Computed values

A surface Hf atom (bonded to 7 O; 1.6 Å below the adsorbate-free surface's top heavy atom) beside intact adsorbed SiH2(NMe2)2 on hydroxyl-covered monoclinic HfO2(-111) with OH densities of 2.3 nm⁻² (terminal) and 2.3 nm⁻² (bridging) (adsorbate coverage of 0.76 per nm²) was studied in r²SCAN ΔSCF on r²SCAN+rVV10 geometries (remark: its lab check passed, but had no case like this; its calibration, in a metal, may not carry over; a bond of the surface opens; less sure for a transition metal in a compound), where its core-level Hf 4f7/2 binding energy (from the vacuum level of the adsorbate-free surface, calibrated to one measured line) equals 21.24 eV.